Computed values

crystal	method	n-type barrier height [eV]
Rh (111)/rock salt-type NaCl (001) stack	r2SCAN+rVV10 with HSE06 band edges	2.96